- Cd2 Mg1 S2 Se2 Zn1 (Fmm2, orthorhombic), -0.8% uniaxial strain along [010]: DFT-PBE energy relative to the unstrained cell 0.315 meV/atom, uniaxial stress, positive in tension -0.425 GPa
- Hg2 S6 Te1 Zn5 (R3m, rhombohedral), +2% biaxial strain in the (0001) plane, other dimensions held: DFT (LDA) energy relative to the unstrained cell 8.136 meV/atom, mean in-plane stress, positive in tension 2.876 GPa
- beta-NiZn (Pm-3m, cubic), -1.2% uniaxial strain along [001]: MACE-MPA-0 (machine-learned potential) energy relative to the unstrained cell 0.107 meV/atom, uniaxial stress, positive in tension -0.266 GPa
- In2AlAs3 (Cc), -1% biaxial strain in the (010) plane: PET-OMAD-S (machine-learned potential) energy relative to the unstrained cell 1.762 meV/atom, mean in-plane stress, positive in tension -1.090 GPa